Calculated properties

compound  symmetry  system  method  vacuum work function [eV]
Sc5Sb4S  I4/mmm, tetragonal  (112) surface  r²SCAN  4.10